{"compound": "NiAgPd2In2", "space_group": "P3m1", "system": "-2% biaxial strain in the (11-20) plane", "method": "HISS", "DOS near EF (about ±0.2 eV) [states/eV per atom]": 0.298, "E_strain [meV per atom]": 8.428, "mean in-plane stress (negative in compression) [GPa]": -4.887}
{"compound": "Co₄Ga₃Ge", "space_group": "R3̄m", "method": "HSE06", "DOS near EF (about ±0.2 eV) [states/eV per atom]": 0.293, "spin polarisation in the vicinity of the Fermi level [%]": -10.15, "maximum site-projected spin moment [Bohr magnetons]": 1.048}
{"compound": "Mg3NbAu4", "space_group": "P4/mmm", "system": "+2% biaxial strain in the (001) plane, other dimensions held", "method": "MS-PBEl", "DOS near EF (about ±0.2 eV) [states/eV per atom]": 0.417, "E_strain [meV per atom]": 9.308, "mean in-plane stress (negative in compression) [GPa]": 4.153}
{"compound": "δ′-Ti₂N", "system": "under uniaxial strain of +2.4% in the [001] direction", "method": "PBEsol", "DOS near EF (about ±0.2 eV) [states/eV per atom]": 0.395, "E_strain [meV per atom]": 5.833, "σ (uniaxial, tension positive) [GPa]": 6.526}
{"compound": "AgCuCoSn", "space_group": "Pmmm", "system": "+3% shear, axes [010] and [100]", "method": "PBEsol+SOC", "DOS near EF (about ±0.2 eV) [states/eV per atom]": 0.643, "average electron speed at the Fermi level [10⁵ m/s]": 3.617, "E_strain [meV per atom]": 3.736, "shear stress component [GPa]": 2.776}
{"compound": "Cu₃Sb", "space_group": "Pm3̄m", "method": "r2SCAN", "DOS near EF (about ±0.2 eV) [states/eV per atom]": 0.265, "average electron speed at the Fermi level [10⁵ m/s]": 10.41}
{"compound": "CoMgIn3", "space_group": "Pm-3m", "method": "LDA", "DOS near EF (about ±0.2 eV) [states/eV per atom]": 0.540}
{"compound": "Cr₄Sn", "space_group": "I4/m", "method": "LAK", "DOS near EF (about ±0.2 eV) [states/eV per atom]": 0.471}
{"compound": "Sn₄HgSeTe₄", "space_group": "I4mm", "method": "LDA", "DOS near EF (about ±0.2 eV) [states/eV per atom]": 0.279}
{"compound": "Pt₆ZnSb", "space_group": "P4/mmm", "system": "under biaxial strain of +2.4% in the (001) plane", "method": "r2SCAN", "DOS near EF (about ±0.2 eV) [states/eV per atom]": 0.557, "mean in-plane stress (negative in compression) [GPa]": 4.879}
{"compound": "Sr₂RuAgZn₆", "space_group": "C2/m", "method": "HSE06", "DOS near EF (about ±0.2 eV) [states/eV per atom]": 0.318}
{"compound": "BaMnNiP₂", "space_group": "I4̄m2", "system": "+4.5% shear, axes [001] and [100]", "method": "LAK", "DOS near EF (about ±0.2 eV) [states/eV per atom]": 0.373}